Calculated properties

Ge4Si3C3 (space group R3m) | rev-vdW-DF2 | formation energy: 0.89 eV/atom
Sm3Ni2Hg2 (space group Pnma) | DFT-PBE | formation energy: -0.34 eV/atom
TiZrN2 (space group P4/mmm) | DFT-PBE | formation energy: -1.67 eV/atom
Al2AsP (space group P-6m2) | DFT (LDA) (remark: doubtful: it includes the strain energy of another functional's geometry) | formation energy: 0.04 eV/atom
CdCo6Ge6 (space group P6/mmm) | DFT-PBE | formation energy: -0.11 eV/atom
LiNO3 (lithium nitrate) (space group R-3c) | DFT-PBEsol | formation energy: -1.10 eV/atom [lab value: formation enthalpy = -483.1 kJ/mol (298 K)]
Sn4Si4Te9S3 (space group P1) | rVV10 | formation energy: -0.23 eV/atom
YSc2N3 (space group Immm) | rev-vdW-DF2 | formation energy: -2.08 eV/atom
Cd2B2O5 (space group P-1) | DFT-PBEsol | formation energy: -1.90 eV/atom
Sn2Si6C5Ge3 (space group P3m1) | vdW-DF-cx (remark: doubtful: it includes the strain energy of another functional's geometry) | formation energy: 0.30 eV/atom
TaNb3Bi4 (space group Pmm2) | DFT-PBE (remark: doubtful: it includes the strain energy of another functional's geometry) | formation energy: 0.35 eV/atom
Fe2Co2PtNi (space group Amm2) | MACE-MPA-0 (machine-learned potential) | formation energy: -0.03 eV/atom
CdSnS2 (space group P-6m2) | DFT (LDA) (remark: doubtful: it includes the strain energy of another functional's geometry) | formation energy: -0.31 eV/atom
CsSnI2Br (space group Imma), C2/m-ordered | DFT-PBEsol | formation energy: -1.20 eV/atom
Ta6CN2 (space group P312) | vdW-DF-cx (remark: doubtful: it includes the strain energy of another functional's geometry) | formation energy: -1.05 eV/atom
Mo3B (space group Cmcm) | MS2 (remark: doubtful: it includes the strain energy of another functional's geometry) | formation energy: -0.14 eV/atom
Co2HfGa2 (space group I4/mmm) | MACE-MPA-0 (machine-learned potential) | formation energy: -0.27 eV/atom
InGaN2 (space group P3m1) | DFT (LDA) | formation energy: -0.39 eV/atom
SrCaHfTaO6 (space group I-4) | DFT-PBEsol | formation energy: -3.19 eV/atom
Fe2CoPt (space group Pmmm) | PET-OMat-S (machine-learned potential) (remark: doubtful: it relaxed to a cell whose proportions differ from the given one's by over 8%) | formation energy: -0.10 eV/atom
SrZnAl2As (space group P3m1) | DFT-r2SCAN | formation energy: -0.38 eV/atom
Pb3ZrTi2O9 (space group Cmmm) | DFT-r2SCAN | formation energy: -2.61 eV/atom
Nb2S3Se (space group P3m1) | DFT (LDA) (remark: doubtful: it includes the strain energy of another functional's geometry) | formation energy: -1.15 eV/atom
WMoAl10 (space group P312) | PBE+rVV10L (remark: doubtful: it includes the strain energy of another functional's geometry) | formation energy: -0.20 eV/atom